[r2SCAN+rVV10] CaGaP (Pnma, No. 62), (101) facet: surface energy = 0.9 J m⁻²